## Hf2ZrNi4Si4 (hafnium zirconium nickel silicide) in #71
r²SCAN results
lattice parameter along the a axis: 3.831 Å
unit cell dimension b: 6.358 Å
lattice constant c: 12.59 Å
mass density: 8.616 g cm⁻³
nearest-neighbor distance averaged over all atoms: 2.446 Å
mean bond length at the Hf site for 12-fold coordination: 2.776 Å

## Sr5InGa5 intermetallic in #187, La atom occupying a Sr lattice site (5-fold site), 1 in 15
r²SCAN results
substitution energy E_sub: -0.52 eV

## BaZn2Sb2 in Pnma, (010) surface, 9.0 Å film
r²SCAN+D3(BJ) results
surface energy: 0.66 J/m2

## TaAlCo4 intermetallic in #216
PET-OMat-S (machine-learned potential) results
V/N: 12.2 A^3/atom

## VSn4S3Se7 in #156, Bi atom occupying a Sn lattice site (site 2 of 4), 1 in 12
r²SCAN+D3(BJ) results
DOS near EF (about ±0.4 eV): 0.304 states/eV per atom
spin polarisation near the Fermi level: 44.00 %
largest local magnetic moment (spin contribution): 1.716 μ_B

## Pt5SnP in P4/mmm, Pd substituting for Pt (11-fold site), 1 in 20
HSE results
DOS near EF (about ±0.4 eV): 0.276 states/eV per atom

## Ba5Bi2P (barium bismuth phosphide) in #2, neutral Ba vacancy (13-fold site), 32-atom cell, from the pure elements
HSE results
remark: doubtful: it includes the strain energy of another functional's geometry
formation enthalpy: 0.40 eV

## Ca3Ag2Al9 intermetallic in #12, neutral Ca self-interstitial, 28-atom cell, from the pure elements
r²SCAN results
formation enthalpy: 1.80 eV

## zinc orthosilicate phase II, Ca atom occupying a Zn lattice site, 1 in 8
HSE results
calculated largest gap near EF: 4.710 eV
calculated HOMO-LUMO energy gap ΔEHL: 4.710 eV
experiment: undoped Zn2SiO4 (willemite, R-3): band gap = 5.4 eV

## InGa3Se4, neutral In vacancy in a sheet, 32-atom cell
HSE results
calculated largest gap near EF: 1.721 eV
cell spin magnetic moment: 1 μ_B
largest local magnetic moment (spin contribution): 0.259 μ_B

## LiCu2Ag2Zn4 intermetallic in #71
r²SCAN+SOC results
formation enthalpy: -0.06 eV atom⁻¹

## H-phase Ti2AlN
r²SCAN+SOC results
DOS near EF (about ±0.4 eV): 0.427 states/eV per atom

## Y2ScGa9 intermetallic in #123, neutral Ga vacancy (site 3 of 4), 48-atom cell, from the pure elements
r²SCAN results
formation enthalpy: 0.70 eV

## C54 titanium disilicide, Pd atom occupying a Si lattice site, 1 in 24
PET-OMat-S (machine-learned potential) results
substitution energy E_sub: 0.65 eV

## La26As13Te11Br2 in P1, far pair
HSE results
DOS near EF (about ±0.4 eV): 0.439 states/eV per atom

## C14 Laves phase TaV2(10-10) surface, 4.4 Å film
BEEF-vdW results
DOS near EF (about ±0.2 eV): 1.664 states/eV per atom

## CaYIr4 in F-43m, neutral B interstitial, 24-atom cell, from the pure elements
r²SCAN+SOC results
remark: doubtful: it includes the strain energy of another functional's geometry
formation enthalpy: 1.49 eV

## RhNiCuGa intermetallic, (110)-oriented film, about 8 Å thick, with Mn for the outermost Cu
r²SCAN results
E_vac − EF: 4.67 eV

## Sc4Pd2CuIn intermetallic in #166, (10-10) facet, 4.1 Å film
r²SCAN results
DOS near EF (about ±0.2 eV): 0.998 states/eV per atom

## Ga3AlP2Sb2 in #25
GGA-PBEsol results
compression modulus: 66 GPa

## MgRh2Al in P4/mmm, (110) surface, 10.6 Å film
HSE results
DOS near EF (about ±0.2 eV): 0.288 states/eV per atom

## Ni4Cu intermetallic in #87, (110) facet, 11.7 Å film
GGA-PBEsol results
DOS near EF (about ±0.2 eV): 1.563 states/eV per atom
spin polarisation near the Fermi level: -76.58 %
largest local magnetic moment (spin contribution): 0.718 μ_B

## Nb3Mo2CrC4N2 in C2/m
GGA-PBEsol results
remark: not the ground state; doubtful
formation enthalpy: -0.34 eV atom⁻¹

## Sc3Ru2Cu intermetallic in #123
GGA-PBEsol results
remark: without LO-TO splitting
highest phonon wavenumber at q = 0 (without LO–TO splitting): 308 cm-1